{"compound": "cubic SrAu₄Sb", "space_group": "F-43m, cubic", "system": "neutral Sb monovacancy (V_Sb), relative to the pure elements, supercell of 24 atoms", "method": "SevenNet-0 (machine-learned potential)", "formation energy [eV]": 0.1}
{"compound": "cinnabar-type HgO", "system": "Ni replacing Hg (Ni_Hg), 1 of 12 replaced", "method": "HSE06", "remark": "doubtful: it includes the strain energy of another functional's geometry", "energy of substitution [eV]": -1.2}
{"compound": "monoclinic NbTi₃O₈", "space_group": "C2/m, monoclinic", "system": "neutral O monovacancy (V_O) (site 2 of 3), 36-atom supercell", "method": "r²SCAN+rVV10", "remark": "doubtful: the average over energy may be far from the value at the Fermi level itself, and can even change the other way", "mean density of states in a window of roughly ±0.4 eV centred on EF [states/eV per atom]": 0.511}
{"compound": "tetragonal MgIn₂Se₄", "space_group": "I-4, tetragonal", "system": "Te replacing Se (Te_Se), 1 of 20 replaced", "method": "MS1", "computed width of the largest electronic gap close to EF [eV]": 1.767, "computed HOMO-LUMO gap [eV]": 1.767}
{"compound": "monoclinic Ge₃SiC", "space_group": "Cm, monoclinic", "system": "Al replacing Si (Al_Si) (next to 1 C), 16.7% Al substitution", "method": "r2SCAN", "mean density of states in a window of roughly ±0.4 eV centred on EF [states/eV per atom]": 0.074}
{"compound": "orthorhombic Sc₂S₃", "space_group": "Fddd, orthorhombic", "experimental value": "band gap 2.78 eV", "method": "r²SCAN+D3(BJ)-ATM", "computed width of the largest electronic gap close to EF [eV]": 1.321, "computed HOMO-LUMO gap [eV]": 1.321}
{"compound": "WMo2Pt", "space_group": "Amm2", "system": "Ta substituting for Mo (site 2 of 3), 1 in 16", "method": "PBEsol", "mean density of states in a window of roughly ±0.4 eV centred on EF [states/eV per atom]": 0.833}
{"compound": "Cr3Mn4", "space_group": "I4/mmm", "system": "(101) surface, 8.2 Å film", "method": "SevenNet-l3i5 (machine-learned potential)", "surface energy per unit area [J/m²]": 3.2}
{"compound": "TaPt", "space_group": "P4/nmm", "system": "(110) surface, 11.8 Å film", "experimental value": "bulk TaPt (phase not stated): band gap 0 eV (a metal, no gap)", "method": "SCAN+rVV10", "computed band-gap energy [eV]": 0.0}
{"compound": "NbW2Ge2Si4", "space_group": "I4mm", "system": "(110) surface, 6.9 Å film", "method": "PBEsol", "mean density of states in a window of roughly ±0.2 eV centred on EF [states/eV per atom]": 0.694}
{"compound": "NbSnS2Se2", "space_group": "C2/m", "method": "r²SCAN+D3(BJ)", "ΔHf [eV per atom]": -0.7}
{"compound": "V5RuGa2", "space_group": "P-4m2", "system": "Fe substituting for V (site 1 of 2), 1 in 20", "method": "r2SCAN", "mean density of states in a window of roughly ±0.4 eV centred on EF [states/eV per atom]": 0.842}
{"compound": "rhombohedral Ba₂Sr₂Ca₃", "space_group": "R-3m, rhombohedral", "system": "neutral Sr on the Ca site (Sr_Ca) (next to 2 Ba and 6 Sr), relative to the pure elements, supercell of 28 atoms", "method": "r2SCAN", "formation energy [eV]": -0.1}
{"compound": "orthorhombic MoPt₆Ni₅", "space_group": "Cmmm, orthorhombic", "system": "neutral Pt on the Ni site (Pt_Ni) (site 3 of 3), 36-atom supercell", "method": "PBEsol", "mean density of states in a window of roughly ±0.4 eV centred on EF [states/eV per atom]": 1.212, "spin polarisation near the Fermi level [%]": -18.85, "net spin magnetization integrated over the cell [μ_B]": 5.85, "max. atomic spin moment ms [μ_B]": 0.519}
{"compound": "tetragonal La₂Ga₂Sn", "space_group": "P4/mbm, tetragonal", "system": "Zn replacing Ga (Zn_Ga), 1 of 12 replaced", "method": "r²SCAN+SOC", "mean density of states in a window of roughly ±0.4 eV centred on EF [states/eV per atom]": 0.556}
{"compound": "trigonal Na₂LiRhH₆", "space_group": "P-3m1, trigonal", "system": "neutral Li on the Na site (Li_Na), relative to the pure elements, supercell of 60 atoms", "method": "r2SCAN", "formation energy [eV]": 0.0}
{"compound": "Ca2Rh2As", "space_group": "P-1", "system": "Bi substituting for As, 1 in 6", "method": "HSE06", "remark": "doubtful: it includes the strain energy of another functional's geometry", "energy of substitution [eV]": 1.2}
{"compound": "tetragonal LaPd₄Ge₂", "space_group": "P4₂/mnm, tetragonal", "system": "(001)-oriented surface, d_slab = 3.9 Å", "method": "r2SCAN", "surface energy per unit area [J/m²]": 1.3}
{"compound": "tetragonal LaVO₄", "space_group": "I4₁/amd, tetragonal", "system": "Pd replacing vanadium (Pd_V), 1 of 6 replaced", "method": "r2SCAN", "net spin magnetization integrated over the cell [μ_B]": 1, "max. atomic spin moment ms [μ_B]": 0.343}
{"compound": "triclinic Ca₄GeTe₃S₂", "space_group": "P1, triclinic", "method": "HSE06", "mean nearest-neighbor distance dNN(Te) [Å]": 3.025}
{"compound": "trigonal Ti₃TaNb₂Ru₆", "space_group": "P-3m1, trigonal", "system": "neutral Ru monovacancy (V_Ru) (next to 4 Nb and 4 Ti), relative to the pure elements, supercell of 36 atoms", "method": "PBEsol", "formation energy [eV]": 1.2}
{"compound": "CrIr3", "space_group": "P63/mmc", "system": "(0001) surface, 6.4 Å film", "method": "vdW-DF-C09", "remark": "doubtful", "mean density of states in a window of roughly ±0.2 eV centred on EF [states/eV per atom]": 1.327, "spin polarisation near the Fermi level [%]": 4.94, "max. atomic spin moment ms [μ_B]": 1.724}
{"compound": "CrMoF6", "space_group": "R-3", "system": "V substituting for Mo, 1 in 4", "method": "PBEsol", "mean density of states in a window of roughly ±0.4 eV centred on EF [states/eV per atom]": 0.331, "spin polarisation near the Fermi level [%]": 99.99, "net spin magnetization integrated over the cell [μ_B]": 23, "max. atomic spin moment ms [μ_B]": 2.694}
{"compound": "TaSn2", "space_group": "P3112", "system": "Bi substituting for Sn, 1 in 18", "method": "HSE06", "mean density of states in a window of roughly ±0.4 eV centred on EF [states/eV per atom]": 0.343}
{"compound": "hexagonal Ag₅Al", "space_group": "P-62m, hexagonal", "system": "(10-10)-oriented surface, d_slab = 4.3 Å", "method": "HSEsol", "remark": "doubtful", "vacuum work function [eV]": 4.2}
{"compound": "hexagonal Nb₃Se₄", "space_group": "P6₃/m, hexagonal", "system": "Co replacing Nb (Co_Nb), 1 of 12 replaced", "method": "HSE06", "mean density of states in a window of roughly ±0.4 eV centred on EF [states/eV per atom]": 0.261, "spin polarisation near the Fermi level [%]": 7.51, "net spin magnetization integrated over the cell [μ_B]": 1.493, "max. atomic spin moment ms [μ_B]": 2.015}
{"compound": "monoclinic Co₄PtNi₈", "space_group": "C2/m, monoclinic", "system": "(110)-oriented surface, d_slab = 9.6 Å", "method": "r2SCAN", "vacuum work function [eV]": 4.5}
{"compound": "tetragonal HfTi₂VN₄", "space_group": "P4mm, tetragonal", "system": "neutral N monovacancy (v_N) (next to 1 Hf, 1 Ti and 4 V), 32-atom supercell", "method": "PBEsol", "mean density of states in a window of roughly ±0.4 eV centred on EF [states/eV per atom]": 0.515}
{"compound": "MoO₃-II", "system": "Ru replacing Mo (Ru_Mo), 1 of 8 replaced", "method": "r2SCAN", "remark": "doubtful: it includes the strain energy of another functional's geometry", "energy of substitution [eV]": 5.6}
{"compound": "orthorhombic Ti₂Pd₃", "space_group": "Cmcm, orthorhombic", "system": "(110)-oriented surface, d_slab = 17.8 Å", "method": "PBEsol", "surface energy per unit area [J/m²]": 2.0}
{"compound": "NbPd", "system": "(101)-oriented film, film thickness ~9 Å, {111}-oriented with respect to the parent cubic axes", "method": "LDA", "computed band-gap energy [eV]": 0.0}
{"compound": "tetragonal CaRhN", "space_group": "P4₂/mmc, tetragonal", "system": "Ga replacing Rh (Ga_Rh), 1 of 8 replaced", "method": "HSE06", "energy of substitution [eV]": 0.7}